Simulation summary

Calculations on a Si atom (in a molecule with no bond to the surface; bonded to N and 3 C) of intact adsorbed SiMe3(NMe2) on α-cristobalite SiO2(101) with 4.9 Q³ silanols/nm² (adsorbate coverage of 0.61 per nm²) with PBEsol ΔSCF on r²SCAN+rVV10 geometries (remark: its lab check passed, but had no case like this) yield a binding energy Eb of the silicon 2p3/2 level with respect to the vacuum level of the surface without adsorbates (calibrated to one measured line) of 106.08 eV and an EB(Si 2p3/2) − EB(substrate Si 2p3/2) of -2.32 eV.
Calculations on a surface Si atom (bonded to 4 Ni and Si, and to S of the adsorbate; 0.1 Å above the adsorbate-free surface's top heavy atom) beside reacted H2S (split into SH (on Si) and H (on Si)) on bare, unpassivated NiSi(010) (space group No. 62, Pnma setting, b shortest) (adsorbate coverage of 0.89 per nm²) with RPBE ΔSCF on r²SCAN+rVV10 geometries (remark: its lab check passed, but had no case like this; the thin slab distorts; the surface is metastable, as it has a lower form; other products may be lower) yield an EB(Si 2p3/2) (EF = 0, calibrated to one experimental line) of 99.62 eV and an EB(Si 2p3/2) − EB(substrate Si 2p3/2) of -0.05 eV.
With PBEsol ΔSCF on r²SCAN+rVV10 geometries, we obtain for a surface Si atom (bonded to 3 Co and 2 Si, and to C of the adsorbate; level with the adsorbate-free surface's top heavy atom) beside intact adsorbed CF2 on bare CoSi2(111), ending in a Si-Co-Si trilayer (coverage 0.91 per nm²) (remark: its lab check passed, but had no case like this; at best metastable, as a reacted form is lower) an EB(Si 2p3/2) (EF = 0, calibrated to one experimental line) of 99.14 eV and an EB(Si 2p3/2) − EB(substrate Si 2p3/2) of -0.44 eV.
Calculations on a surface Si atom (bonded to H and 2 Si, and to F of the adsorbate; 1.5 Å below the adsorbate-free surface's top heavy atom) beside reacted F2 (split into 2 × F (on Si)) on Si(100)-(2×1), with one OH and one H on each dimer, and every OH on the same side of the row (coverage 0.85 per nm²) with HSE06 ΔSCF on r²SCAN+rVV10 geometries (remark: other products may be lower) yield a binding energy Eb of the silicon 2p3/2 level with respect to the vacuum level of the surface without adsorbates (calibrated to one measured line) of 105.00 eV and an EB(Si 2p3/2) − EB(substrate Si 2p3/2) of 1.32 eV.
With r²SCAN ΔSCF on r²SCAN+rVV10 geometries, we obtain for a surface Si atom (bonded to 3 Si and 4 Ti, and to C of the adsorbate; 0.1 Å above the adsorbate-free surface's top heavy atom) beside intact adsorbed acetone on pristine C54 TiSi2(001) (adsorbate coverage of 0.64 per nm²) (remark: its lab check passed, but had no case like this; the thin slab distorts; the surface is metastable, as it has a lower form) an EB(Si 2p3/2) (EF = 0, calibrated to one experimental line) of 99.25 eV, an EB(Si 2p3/2) − EB(substrate Si 2p3/2) of 0.27 eV, a Si 2p3/2 core-level shift excluding final-state screening, relative to the same line of the substrate of 0.23 eV and a ΔBE_final(Si 2p3/2) vs. substrate peak of 0.04 eV.
Calculations on a surface Si atom (bonded to 3 N, and to C of the adsorbate; 0.2 Å below the adsorbate-free surface's top heavy atom; Si-N 1.62 to 1.88 Å, Si-adsorbate C 1.92 Å) beside reacted SiMe3(NMe2) (split into C4H11NSi (on N and Si), H (on N) and CH3 (on Si)) on clean β-Si3N4(0001) surface (adsorbate coverage of 0.67 per nm²) with HSE06 ΔSCF on r²SCAN+rVV10 geometries (remark: its lab check passed, but had no case like this; the surface is metastable, as it has a lower form; other products may be lower) yield a binding energy Eb of the silicon 2p3/2 level with respect to the vacuum level of the surface without adsorbates (calibrated to one measured line) of 106.26 eV and an EB(Si 2p3/2) − EB(substrate Si 2p3/2) of -0.55 eV.
Calculations on a surface Si atom (bonded to 3 Ge, and to C of the adsorbate; 0.4 Å below the adsorbate-free surface's top heavy atom) beside reacted AlMe3 (split into C2H6Al (on Ge and Si) and CH3 (on Si)) on clean Si0.5Ge0.5(100)-p(2×2) with buckled dimers (adsorbate coverage of 0.82 per nm²) with r²SCAN ΔSCF on r²SCAN+rVV10 geometries (remark: its lab check passed, but had no case like this; one random arrangement of the alloy; other products may be lower) yield a binding energy Eb of the silicon 2p3/2 level with respect to the vacuum level of the surface without adsorbates (calibrated to one measured line) of 104.35 eV, an EB(Si 2p3/2) − EB(substrate Si 2p3/2) of 0.14 eV, a Si 2p3/2 core-level shift excluding final-state screening, relative to the same line of the substrate of -0.04 eV and a ΔBE_final(Si 2p3/2) vs. substrate peak of 0.18 eV.
Calculations on a Si atom (bonded to 3 O and C) of intact adsorbed Si(nPr)(OMe)3 on bare Cu(111) (coverage 0.67 per nm²) with RPBE ΔSCF on r²SCAN+rVV10 geometries (remark: its lab check passed, but had no case like this) yield an EB(Si 2p3/2) (EF = 0, calibrated to one experimental line) of 102.32 eV.
With PBEsol ΔSCF on r²SCAN+rVV10 geometries, we obtain for a Si atom (in C3H9Si; bonded to 3 C, and to O of the surface) of reacted SiHMe3 (split into C3H9Si (on O) and H (on Zr)) on bare, unpassivated (-111) surface of the monoclinic polymorph of ZrO2 (adsorbate coverage of 0.75 per nm²) (remark: its lab check passed, but had no case like this; other products may be lower) a binding energy Eb of the silicon 2p3/2 level with respect to the vacuum level of the surface without adsorbates (calibrated to one measured line) of 105.94 eV.
With PBEsol ΔSCF on r²SCAN+rVV10 geometries, we obtain for a Si atom (in SiH; bonded to H, and to 4 W of the surface) of reacted SiH2I2 (split into SiH2 (on W) and 2 × I (on W)) on adsorbate-free W (110) facet (adsorbate coverage of 0.88 per nm²) (remark: its lab check passed, but had no case like this; other products may be lower) an EB(Si 2p3/2) (EF = 0, calibrated to one experimental line) of 99.57 eV.